We ran r2SCAN on near-interface N_O after H addition in a stack of amorphous Al₂O₃ on (001)-oriented bixbyite In₂O₃ (distance to interface 1: 2.5 Å, bixbyite In₂O₃ side) (remark: one site in one model; one charge is only metastable; the passivant doesn't stay bonded at the defect; includes a wider rearrangement of the stack; an unsure charge correction; its depth differs with its charge; the same calculation in HSE06 missed its lab check) and found that its ε(+4/+3) relative to the valence band maximum of bixbyite In₂O₃ is 1.85 eV.